Computed values

Formula & Space group & Functional & me* [m0] \\
\hline
Fr2SnI4 & I4/mmm & PBEsol & 0.14 \\